Simulation summary

Task: estimate the transition-state theory on HSE06-D3(BJ)//r2SCAN+rVV10 result for bis(N,N'-diisopropylacetamidinato)cobalt adsorbed on amorphous Si$_3$N$_4$ with 4.3×10¹⁴ cm⁻² NH$_2$ and 4.3×10¹⁴ cm⁻² NH (2.33 nm² supercell, gas pressure 10 Pa) (remark: not checked against measurements; one patch of a glass that a learned potential made; the slab has a lower form).
Answer: log10 of the equilibrium fractional coverage by the intact molecule, ignoring reactions (250 °C) -2.9

Task: estimate the transition-state theory on optB88-vdW//r2SCAN+rVV10 result for (1,3-cyclohexadiene)(p-cymene)ruthenium adsorbed on bare Mo(110) (1.12 nm² cell, gas at 10 Pa) (remark: not checked against measurements; crowded by its periodic images; the adsorbed molecule has a nearly broken bond).
Answer: log10 of the equilibrium fractional coverage by the intact molecule, ignoring reactions (250 °C) 0.0

Task: estimate the transition-state theory on optB88-vdW//r2SCAN+rVV10 result for H2 adsorbed on amorphous Ta$_2$O$_5$ with 4.7 OH per nm², carrying the product of O-H* + MoOF$_4$ → O-MoOF$_3$* + HF (1.27 nm² supercell, gas pressure 10 Pa) (remark: not checked against measurements; one patch of a glass that a learned potential made; the precursor's own reaction is doubtful; the slab has a lower form).
Answer: log10 of the equilibrium fractional coverage by the intact molecule, ignoring reactions (250 °C) -6.9

Task: estimate the transition-state theory on optB88-vdW//r2SCAN+rVV10 result for MoO2Cl2 adsorbed on a full inhibitor layer of (dimethylamino)dimethyl(octyl)silane (bound by SiMe2(nOct)(NMe2) + H* → SiC10H23* + C2H7N; 2.7 per nm²), less one molecule per cell, on a-Al$_2$O$_3$ with a surface OH coverage of 7.2 per nm² (1.11 nm² supercell, gas pressure 10 Pa) (remark: not checked against measurements; it binds more strongly between the inhibitors; one patch of a glass that a learned potential made; rates may be too high at low temperature; the slab has a lower form; with estimated vibrations).
Answer: log10 of the equilibrium fractional coverage by the intact molecule, ignoring reactions (400 °C) -8.4

Q: What does transition-state theory on HSE06-D3(BJ)//r2SCAN+rVV10 give for MoCl5 adsorbed on a full inhibitor layer of benzoic acid (bound by PhCOOH + OH* → C7H5O2* + H2O; 3.4 per nm²) on a-SiO$_2$ with a surface OH coverage of 4.1 per nm² (1.45 nm² supercell, gas pressure 10 Pa) (remark: not checked against measurements; one patch of a glass that a learned potential made; the slab has a lower form; with estimated vibrations)?
A: The log10 of the equilibrium fractional coverage by the intact molecule, ignoring reactions (400 °C) is -7.3.

Q: What does transition-state theory on rev-vdW-DF2//r2SCAN+rVV10 give for Mo(CO)6 adsorbed on Ge(100) (2×1) reconstructed surface with every dimer atom capped by one H (1.28 nm² supercell, gas pressure 10 Pa) (remark: not checked against measurements)?
A: The log10 of the equilibrium fractional coverage by the intact molecule, ignoring reactions (250 °C) is -10.1.

Q: What does transition-state theory on HSE06-D3(BJ)//r2SCAN+rVV10 give for Mo(CO)6 adsorbed on aminated (001) facet of monoclinic HfO$_2$ with bridge sites occupied by NH$_2$ at 3.8 groups/nm² and OH at 3.8 groups/nm² (1.06 nm² supercell, gas pressure 10 Pa) (remark: not checked against measurements; the slab has a lower form)?
A: The log10 of the equilibrium fractional coverage by the intact molecule, ignoring reactions (250 °C) is -6.5.

Q: What does transition-state theory on optB88-vdW//r2SCAN+rVV10 give for MoCl5 adsorbed on a full inhibitor layer of butylphosphonic acid (bound by BuPO3H2 → PC4H10O3* + ½ H2; 5.2 per nm²), less one molecule per cell, on bare cubic TaN(100), distorted (1.54 nm² cell, gas at 10 Pa) (remark: not checked against measurements; each molecule is taken to wait as the bound ion; its electronic state is in doubt; the adsorbed precursor is ionized, so this holds only at about one per cell; the ideal slab's distortion is peculiar to this cell; the reference layer relaxed to a lower form; with estimated vibrations)?
A: The log10 of the equilibrium fractional coverage by the intact molecule, ignoring reactions (400 °C) is 0.0.

Q: What does transition-state theory on rev-vdW-DF2//r2SCAN+rVV10 give for bis(ethylcyclopentadienyl)ruthenium adsorbed on a full inhibitor layer of aniline (bound by aniline + OH* → C6H6N* + H2O; 3.8 per nm²), less one molecule per cell, on model Ru native oxide: disordered RuO$_2$ overlayer on Ru(0001), 3.8 OH per nm² (1.57 nm² supercell, gas pressure 10 Pa) (remark: not checked against measurements; its electronic state is in doubt; one patch of a glass that a learned potential made; with estimated vibrations)?
A: The log10 of the equilibrium fractional coverage by the intact molecule, ignoring reactions (250 °C) is -4.4.

Task: estimate the transition-state theory on rev-vdW-DF2//r2SCAN+rVV10 result for MoCl5 adsorbed on a full inhibitor layer of aniline (bound by aniline → C6H6N* + ½ H2; 2.7 per nm²), less one molecule per cell, on bare W(110) (1.48 nm² cell, gas at 10 Pa) (remark: not checked against measurements; with estimated vibrations).
Answer: log10 of the equilibrium fractional coverage by the intact molecule, ignoring reactions (400 °C) 0.0

Q: What does transition-state theory on r2SCAN+rVV10 give for tetrakis(dimethylamido)hafnium adsorbed on a full inhibitor layer of butanethiol (bound by BuSH → C4H9S* + H*; 2.5 per nm²) on pristine TiC(100) (1.21 nm² supercell, gas pressure 10 Pa) (remark: not checked against measurements; with estimated vibrations)?
A: The log10 of the equilibrium fractional coverage by the intact molecule, ignoring reactions (250 °C) is -7.3.

Task: estimate the transition-state theory on r2SCAN+rVV10 result for HfCl4 adsorbed on a full inhibitor layer of (dimethylamino)trimethylsilane (bound by SiMe3(NMe2) → SiC5H14N* + ½ H2; 1.9 per nm²), less one molecule per cell, on bare Cu(110) slab (1.08 nm² supercell, gas pressure 10 Pa) (remark: not checked against measurements; the inhibitors move aside, over an unknown barrier; with estimated vibrations).
Answer: log10 of the equilibrium fractional coverage by the intact molecule, ignoring reactions (250 °C) 0.0